Calculated properties

α-cristobalite SiO2(101) with 4.9 single silanols per nm², band of the O-H stretch of OH bonded to Hf and Si (one mode per cell) at the reacting site after the step O-H* + Hf(OMe)4 → O-Hf(OMe)3* + MeOH, 1.6 nm² cell | r2SCAN+rVV10 (remark: not checked against measurements; the product may have lower forms) | infrared intensity (per cell, field normal to the surface): 16 km/mol
Si(110) with 100% of its topmost atoms present as Si–H (one H each), band of the bend of SiH bonded to three Si (8 modes per cell) at the reacting site after the step Si-H* + MoO2Cl2 → Si-MoO2Cl* + HCl, 1.3 nm² cell | PBEsol (remark: not checked against measurements; a dipole slope is far from the other methods'; the product may have lower forms; rough, from few k-points) | infrared intensity (per cell, summed over both in-plane directions): 2000 km/mol
β-phase Si3N4 (0001) surface with areal densities of 6.0 NH2/nm² and 6.0 NH/nm², band of the scissor of NH2 bonded to two Si (one mode per cell) at the reacting site after the step N-H* + MoF6 → N-MoF5* + HF, 1.5 nm² cell | r2SCAN+rVV10 (remark: not checked against measurements; the product may have lower forms) | infrared intensity (per cell, field normal to the surface): 21 km/mol
H/Ge(100)-(2×1) at 1 ML coverage (one H on each dimerized Ge), band of the C-H stretch of CH3 bonded to N (the higher in wavenumber of 2 such; 2 modes per cell) at the reacting site after the step Ge-H* + SiMe3(NMe2) → Ge-NMe2* + SiHMe3, 1.3 nm² cell | PBEsol (remark: not checked against measurements; the product may have lower forms; rough, from few k-points) | infrared intensity (per cell, summed over both in-plane directions): 58 km/mol